{"compound": "Br₂HfSiZr", "space_group": "P3m1", "method": "r²SCAN+rVV10, from the optical spectrum", "ħω_p (Drude) [eV]": 3.82}
{"compound": "AlBiO₆W", "space_group": "P3", "method": "r²SCAN+D4", "volume per atom [A^3/atom]": 12.4}
{"compound": "Cs2Nb3TcO12", "space_group": "P213", "method": "DFT (r2SCAN)", "E_f [eV/atom]": -2.49}
{"compound": "KMgBi", "space_group": "P4/nmm", "method": "r²SCAN+rVV10", "E_f [eV/atom]": -0.62}